Within r2SCAN+rVV10, CsCuWTe4 (space group I-4) is found to have a crystallographic density D_x of 6.20 g/cm³, an energy relative to the most stable decomposition products of 43 meV per atom and a crystal binding energy relative to isolated atoms of 3.67 eV per atom.
Within r2SCAN+rVV10, SbSe2 (space group Cmc21) is found to have a crystallographic density D_x of 5.61 g/cm³, an energy relative to the most stable decomposition products of -1 meV per atom and a crystal binding energy relative to isolated atoms of 2.97 eV per atom.
Within r2SCAN+rVV10, Li3In7P8 (space group I-4m2) is found to have a crystallographic density D_x of 4.34 g/cm³, an energy relative to the most stable decomposition products of 53 meV per atom and a crystal binding energy relative to isolated atoms of 3.29 eV per atom.
Within r2SCAN, SrY4Si3O13 (space group P1) is found to have a crystallographic density D_x of 4.63 g/cm³, an energy relative to the most stable decomposition products of 13 meV per atom and a crystal binding energy relative to isolated atoms of 6.85 eV per atom.